With ωB97M-V//ωB97X-D3(BJ), we obtain for the gas-phase dissociative ionization e⁻ + InCl3(PH3) → InCl3⁺ + PH3 + 2 e⁻ (remark: not checked against measurements) a thermodynamic threshold energy at 0 K of 11.68 eV.
Calculations on the electron-attachment-induced fragmentation of vapor-phase SbHBr into SbH⁻ and neutral Br with PBE0-D3(BJ)//ωB97X-D3(BJ) (remark: not checked against measurements) yield a thermodynamic threshold energy at 0 K of 1.45 eV.